When a free-standing (001) film of 6 cation layers cut from polar orthorhombic (Pca21) HfO2 (polar axis c, with 1 × (3 O replaced by 2 N) on each face per 26 Å² cell, faces named by its polarization as cut) is calculated with r2SCAN+rVV10 (remark: not checked against measurements; the film left that phase as it relaxed, and what it became depends on the search), the mean bond length of nitrogen with 4 cation neighbours on the negatively polarised face is 2.12 Å, the mean net atomic charge from Bader analysis for nitrogen bonded to 4 cations on the face at the negative end of the polarisation is -1.69 e, the mean bond length of oxygen with 2 cation neighbours on the negatively polarised face is 2.00 Å, the mean net atomic charge from Bader analysis for oxygen bonded to 2 cations on the face at the negative end of the polarisation is -1.27 e, the mean bond length of oxygen with 3 cation neighbours on the negatively polarised face is 2.11 Å and the mean net atomic charge from Bader analysis for oxygen bonded to 3 cations on the face at the negative end of the polarisation is -1.32 e.

When a vacuum-separated Hf0.5Zr0.5O2 (-111) slab containing 5 cation layers and constructed from the monoclinic structure (space group P21/c) (alternately stacked Hf and Zr planes, NH replacing O at a coverage of 2 per 44 Å² cell on each face) is calculated with r2SCAN+rVV10 (remark: not checked against measurements), the average metal–nitrogen bond distance for surface N bonded to 4 cations is 2.13 Å, the average q_Bader of surface N bound to 4 cations is -1.69 e, the ⟨M–NH2⟩ bond length for surface NH2 shared by 2 metal centers is 2.29 Å, the average Bader charge on surface NH2 groups coordinated to 2 metal atoms is -0.62 e, the average metal–oxygen bond distance for surface O bonded to 3 cations is 2.15 Å and the average q_Bader of surface O bound to 3 cations is -1.34 e.

When a free-standing (0001) film of 6 cation layers cut from wurtzite (P63mc) AlN (2×2 cell, with 2 × (NH2⁻ added on the positive face and H⁺ added on the negative face) per 33 Å² cell) is calculated with r2SCAN+rVV10 (remark: not checked against measurements), the average bond length d_avg of N coordinated to 4 metal atoms at the surface with positive polarization charge is 1.90 Å, the average Bader charge of 4-fold coordinated N on the positive polar surface is -2.41 e, the average length of the bond from NH2 to its 1 coordinating metal ion at the positive polar termination is 1.84 Å, the ⟨q_Bader⟩ for NH2 coordinated by 1 cation on the positive polar face is -0.82 e, the ⟨d(M–NH2)⟩ for μ_2-NH2 on the P+ face is 2.04 Å and the mean Bader charge of μ_2-NH2 on the face at the positive end of the polarization is -0.85 e.

We ran r2SCAN+rVV10 on a free-standing (001) slab of polar orthorhombic (Pca21) ZrO2 with 6 cation layers (polar axis c, with 1 × (3 O replaced by 2 N) on each face per 27 Å² cell, faces named by its polarization as cut) (remark: not checked against measurements; the film left that phase as it relaxed, and what it became depends on the search) and found that its average bond length d_avg of N coordinated to 4 metal atoms at the surface with positive polarization charge is 2.17 Å, its average Bader charge of 4-fold coordinated N on the positive polar surface is -1.73 e, its average bond length d_avg of O coordinated to 2 metal atoms at the surface with positive polarization charge is 2.05 Å, its average Bader charge of 2-fold coordinated O on the positive polar surface is -1.30 e, its average bond length d_avg of O coordinated to 3 metal atoms at the surface with positive polarization charge is 2.09 Å and its average Bader charge of 3-fold coordinated O on the positive polar surface is -1.32 e.